DFT results

PET-OMat-S (machine-learned potential) gives GeSiO₄ [Cmmm] a volume per atom of 8.9 A^3/atom.

rigid-ion Morse (force field) gives Zn₃MgO₄ [P4̄3m] (-3% uniaxial strain along [001]) a volume per atom of 11.7 A^3/atom.